At the LDA level, MnSiSb2 (P3m1) shows a ΔE_f of 0.49 eV/atom. According to PBEsol+D3(BJ), a freestanding sheet of BiSbSe₂Te (R3m, No. 160) (2 layers thick) has a directional harmonic mean hole mass ⟨1/m_h*⟩⁻¹ of 0.301 m_e.